First-principles data

isolated slab of 4 cation layers cleaved from bulk rutile TiO2 (P42/mnm) along the (101) plane, zero adsorbate coverage
functional: HSE06 on r2SCAN+rVV10 geometries
remark: not checked against measurements; these methods wrongly put other TiO2 phases below rutile
excess energy over the rutile-type (P42/mnm) bulk crystal: 424.8 meV per cation